According to DFT-PBEsol, Ga3AlAsP2Sb in Pmm2 (remark: doubtful) has an electron effective mass of 0.11 electron masses.
At the DFT-PBEsol level, orthorhombic Rb₂Cu₂Ti₂PN₃ in Fmm2 shows a volume of 18.2 Å³ per atom.